all-amorphous Al$_{2}$O$_{3}$-on-InGaZnO$_{4}$ stack, O vacancy with added N (charge +5; 3.5 Å into the amorphous InGaZnO4 from the interface; nearest its centre are N at 0.0 Å, O at 1.2 Å and O at 1.2 Å) in a stack
functional: PBEsol on HSE06 geometries
remark: atoms' shifts narrowly missed their lab check; one small model of the interface; includes a wider rearrangement of the stack; an unsure alignment; atoms move off their sites; the defect has rebonded away from its first site
initial-state ΔBE(O 1s) due to the defect (single atom, lower ΔBE of 2 site types 1.2 Å from defect center): 3.94 eV
defect-induced O 1s BE shift without final-state effects (one atom 1.2 Å from the defect center, higher signed value of the 2 site types there): 4.30 eV
initial-state Ga 2p XPS shift produced by the defect at a single atomic site 2.1 Å from its center: 1.09 eV
initial-state O 1s XPS shift produced by the defect at a single atomic site 2.9 Å from its center: 0.81 eV
initial-state O 1s XPS shift produced by the defect at a single atomic site 3.0 Å from its center: 0.81 eV
initial-state O 1s XPS shift produced by the defect at a single atomic site 3.1 Å from its center: 0.82 eV

gaseous NiH(dmamp)⁻, doublet, anion of: (1-dimethylamino-2-methyl-2-propoxo)hydridonickel
functional: ωB97X-D3(BJ)
nickel–hydrogen distance (centre to ligand): 1.591 Å
internuclear separation R(Ni–O): 1.963 Å
internuclear separation R(Ni–N): 2.194 Å
angle H-Ni-N: 108 degrees
angle H-Ni-O: 168 degrees
angle N-Ni-O: 84 degrees

amorphous 1:2:1 indium-gallium-zinc oxide, Ga atom (bonded to 4 O; 2.54 Å from the defect) at interstitial H (charge -1; as a hydroxyl; nearest metals Ga at 2.5 Å, Ga at 2.5 Å, Ga at 2.8 Å, In at 2.8 Å and In at 3.0 Å)
functional: r²SCAN
remark: such values missed their lab check; a learned potential made the glass; it may ionize in a larger cell; metals trap two of the electrons, and in HSE06 such forms are almost never as stable as charge +1; includes a lasting rearrangement of the glass
⁷¹Ga QCC (C_Q): -10.1 MHz
electric-field-gradient (EFG) asymmetry η: 0.43

Al$_{2}$Pt (space group #225), cubic fluorite, constant equitriaxial tension of 2 GPa plus stretching along [111], other σ components relaxed, Δσ and Δε taken from the equitriaxial state
functional: r²SCAN
transverse strain perpendicular to the loading direction and to [1$\bar{1}$0] at 1% tensile strain: -0.3 %
transverse strain perpendicular to the loading direction and to [1$\bar{1}$0] at 2.5% tensile strain: -0.8 %
transverse strain perpendicular to the loading direction and to [1$\bar{1}$0] at 5% tensile strain: -1.7 %
transverse strain perpendicular to the loading direction and to [1$\bar{1}$0] at 7.5% tensile strain: -2.5 %
transverse strain perpendicular to the loading direction and to [1$\bar{1}$0] at 10% tensile strain: -3.3 %
transverse strain perpendicular to the loading direction and to [1$\bar{1}$0] at 12.5% tensile strain: -4.2 %

O interstitial near the HfO$_{2}$–Ge(001) interface, 1.1 Å into the Ge from interface 1, the upper (001) face of Ge against HfO2, bonded to 2 Ge at charge +2, bonded to 1 Ge + 1 Hf at charge -2
functional: r²SCAN
remark: one site in one model; includes a wider rearrangement of the stack; not converged with the cell's size; the same calculation in HSE06 missed its lab check
ε(+2/0) − E$_{VBM}$, Ge: 0.13 eV

pristine InAs(110) surface, reaction Si2Cl6 → SiCl3* + SiCl3* (dissociative adsorption; SiCl3 = trichlorosilyl), 1.57 nm² supercell
functional: RPBE//r2SCAN+rVV10
remark: not checked against measurements
ΔE$_{ads}$ before reaction (negative if bound): 0.82 eV
reaction energy relative to the separated reactants: 0.18 eV

amorphous In-Ga-O with In:Ga = 1:2, O atom (bonded to 2 In and 1 Ga; 3.05 Å from the defect) at an O vacancy (charge +2; the missing O was bonded to 2 In and 1 Ga; nearest metals Ga at 2.0 Å, In at 2.1 Å, In at 2.5 Å, In at 3.0 Å and In at 3.2 Å)
functional: HSE06 on r2SCAN geometries
remark: such values missed their lab check; a learned potential made the glass
¹⁷O quadrupolar coupling constant C_Q: 6.32 MHz

4H-CSi, calcium substituting for silicon, 4H polytype, charge 0, spin 1, on the quasi-cubic site of Si, about Cs symmetry, nucleus: Si with 4 C at 1.86 to 1.91 Å, 1.86 Å from the atom with the most spin, mean of 4 alike
functional: DD-PBE0 on HSE06 geometries
remark: the isotropic part lacks core polarization
²⁹Si isotropic hf coupling (A$_{xx}$ + A$_{yy}$ + A$_{zz}$)/3: 12.2 MHz
anisotropic part b of the silicon-29 hyperfine interaction (where A∥ = a + 2b): 0.23 MHz

hexagonal La$_{2}$O$_{3}$(0001) surface, bare, etch step *OH + *OH → *O + H2O(g) (H2O forming from OH and a neighbouring OH; once the site has reacted with 2 HCl), cell area 1.20 nm²
functional: HSE06-D3(BJ)//r2SCAN+rVV10
remark: not checked against measurements; other bonds change too; the initial surface may have a lower form
ΔE$_{r}$ (final state: separated products): 1.41 eV
reaction energy with the products still on the surface, before desorption: 0.68 eV

HfAl$_{2}$O$_{5}$ (amorphous), one Ne atom, most stable site in a single supercell, center 2.3 Å from the nearest unperturbed host atom, shortest guest–host distance d(Ne–O) = 2.46 Å
functional: rev-vdW-DF2 on r2SCAN+rVV10 geometries
remark: not checked against measurements; a learned potential made the glass
gas insertion energy E$_{ins}$ (w.r.t. the free gas, negative for binding): 0.65 eV

OH-terminated α-cristobalite SiO$_{2}$(101) with 4.9 single Si-OH groups per nm², band of the rock of CH3 bonded to C (mixed with the skeletal bend at CH bonded to two C and O; the 5th highest in wavenumber of 5 such; 2 modes per cell) at the reacting site after the step O-H* + Hf(OiPr)4 → O-Hf(OiPr)3* + iPrOH, 1.6 nm² surface cell
functional: GGA-PBEsol
remark: not checked against measurements; another conformer than in r2SCAN+rVV10; the product may have lower forms; less sure, as it couples to atoms that were held; rough, from few k-points
infrared intensity per cell, sum of the two in-plane polarizations: 17 km/mol

homogeneous gas-phase protolytic reaction between BH$_{2}$CH$_{3}$ and H$_{2}$ producing BH$_{3}$ and CH$_{4}$
functional: r2SCAN-D4//ωB97X-D3(BJ)
ΔH of reaction at 298 K: 3.2 kJ mol⁻¹